Within ωB97X-D3(BJ), the gas-phase abstraction reaction of O atoms with RhH(CO)₄ to give Rh(CO)₄ and OH is found to have an internuclear separation of the reacting Rh–H bond in the first reactant of 1.58 Å, a Mayer bond order (MBO) of the reactive Rh–H bond in the first reactant of 0.78 and a Rh Hirshfeld charge (first reactant) of 0.16 e.